cubic Th$_{4}$RhSn$_{4}$ [P-43m, No. 215] by DFT-r2SCAN => magnetic moment per atom 0.0 μB per atom
triclinic ordered SrGe$_{0.5}$Si$_{3.5}$O$_{9}$ [P1, No. 1] by DFT-r2SCAN => magnetic moment per atom 0.0 μB per atom
orthorhombic Ba$_{3}$Sr$_{6}$In$_{2}$As$_{6}$Te$_{3}$ [Aem2, No. 39] by r2SCAN+rVV10 => magnetic moment per atom 0.0 μB per atom
orthorhombic Bi$_{6}$CuZr$_{6}$S$_{19}$Cl$_{5}$ [Pmn2$_{1}$, No. 31] by r2SCAN+rVV10 => magnetic moment per atom 0.0 μB per atom
CuMo3S4 [P-1] by DFT-r2SCAN => magnetic moment per atom 0.0 μB per atom
trigonal dicesium oxide [P-3m1, No. 164] by optB86b-vdW => magnetic moment per atom 0.0 μB per atom
orthorhombic HgUO$_{4}$ [Cmmm, No. 65] by DFT-r2SCAN => magnetic moment per atom 0.0 μB per atom
hexagonal CsZr$_{4}$N$_{5}$ [P-6m2, No. 187] by r2SCAN+rVV10 => magnetic moment per atom 0.0 μB per atom
rhombohedral Hf$_{4}$C$_{2}$S$_{3}$ [R3m, No. 160] by DFT-r2SCAN => magnetic moment per atom 0.0 μB per atom
tetragonal Mg$_{4}$CrN$_{4}$Se [I-4, No. 82] by r2SCAN+rVV10 => magnetic moment per atom 0.0 μB per atom
La4NiAl [F-43m] by DFT-r2SCAN => magnetic moment per atom 0.2 μB per atom
Rb3Mo10N15 [Amm2] by DFT-r2SCAN => magnetic moment per atom 0.0 μB per atom
orthorhombic Sr$_{2}$PdAu [Amm2, No. 38] by DFT-r2SCAN => magnetic moment per atom 0.0 μB per atom
rhombohedral NdMo$_{6}$O$_{2}$S$_{6}$ [R-3, No. 148] by DFT-r2SCAN (remark: 4f moments left out) => magnetic moment per atom 0.0 μB per atom
rhombohedral ordered Cs$_{0.5}$K$_{0.5}$Ca$_{3}$SiAs [R3m, No. 160] by DFT-r2SCAN => magnetic moment per atom 0.0 μB per atom
cubic Na$_{7}$O$_{2}$(PO$_{4}$) [P2$_{1}$3, No. 198] by DFT-PBEsol => magnetic moment per atom 0.0 μB per atom
tetragonal WGeSi [I4mm, No. 107] by DFT-r2SCAN => magnetic moment per atom 0.0 μB per atom
rhombohedral ScNi$_{3}$Cu$_{2}$ [R3m, No. 160] by DFT-r2SCAN => magnetic moment per atom 0.0 μB per atom
trigonal Mg$_{3}$TeSe$_{2}$ [P-3m1, No. 164] by DFT-r2SCAN => magnetic moment per atom 0.0 μB per atom
Ta2Pd3 [Pmmm] by DFT-r2SCAN => magnetic moment per atom 0.0 μB per atom
rhombohedral Mg$_{6}$B$_{14}$O$_{26}$(SO$_{4}$) [R3, No. 146] by DFT-r2SCAN => magnetic moment per atom 0.0 μB per atom
monoclinic BaNi$_{3}$As$_{2}$ [C2/m, No. 12] by DFT-r2SCAN => magnetic moment per atom 0.0 μB per atom
Pb4La2O11 [P21/c] by DFT-r2SCAN => magnetic moment per atom 0.0 μB per atom
orthorhombic Li$_{2}$PbCdTe$_{4}$ [Pmn2$_{1}$, No. 31] by r2SCAN+rVV10 => magnetic moment per atom 0.0 μB per atom
Ca2Sb2O7 [P3121] by DFT-HSE06 => magnetic moment per atom 0.0 μB per atom
triclinic KBiO(SO$_{4}$) [P-1, No. 2] by DFT-r2SCAN => magnetic moment per atom 0.0 μB per atom
orthorhombic Ti$_{2}$GeO$_{6}$ [Ibam, No. 72] by DFT-r2SCAN => magnetic moment per atom 0.0 μB per atom
hexagonal Ba$_{5}$W$_{4}$O$_{15}$ [P6$_{3}$/mmc, No. 194] by DFT-r2SCAN (remark: the magnetic order is undecided) => magnetic moment per atom 0.0 μB per atom
orthorhombic tungsten(IV) oxide [Pnma, No. 62] by DFT-r2SCAN => magnetic moment per atom 0.0 μB per atom
cubic PtCuBe$_{2}$ [Fm-3m, No. 225] by MS2 => magnetic moment per atom 0.0 μB per atom
rhombohedral LaMg$_{2}$Ni$_{9}$ [R-3m, No. 166] by DFT-r2SCAN => magnetic moment per atom 0.3 μB per atom
monoclinic HfTaO$_{3}$N [P2$_{1}$, No. 4] by DFT-HSE06 => magnetic moment per atom 0.0 μB per atom